Computed values

PBEsol gives trigonal Ta3NbVN5 (P3m1) a density of states N(E) averaged over approximately EF ± 0.2 eV of 0.080 states/eV per atom, a G_VRH of 247.7 GPa, a Hill Young's modulus EH of 601.6 GPa, a C11 of 646.8 GPa, a C12 of 208.6 GPa and a C13 of 152.5 GPa. MS1 gives BaPdLiGa (R3m) a density of states N(E) averaged over approximately EF ± 0.2 eV of 0.709 states/eV per atom and a Fermi velocity averaged over the Fermi surface of 3.591 10⁵ m/s. PBEsol predicts that LaPtIn3 (I4mm) has a density of states N(E) averaged over approximately EF ± 0.2 eV of 0.495 states/eV per atom, a directionally averaged bare plasma frequency of 4.521 eV, an ωp (basal plane) of 4.824 eV, an unscreened plasma frequency along c of 3.843 eV, an orientation-averaged ρλ product of 15.89 10⁻¹⁶ Ω m² and a resistivity–mean free path product in the basal plane of 14.09 10⁻¹⁶ Ω m². r²SCAN gives cubic Cu2P (Fm-3m) a density of states N(E) averaged over approximately EF ± 0.2 eV of 0.384 states/eV per atom, a Fermi velocity averaged over the Fermi surface of 7.916 10⁵ m/s, a directionally averaged bare plasma frequency of 7.016 eV and an orientation-averaged ρλ product of 8.250 10⁻¹⁶ Ω m².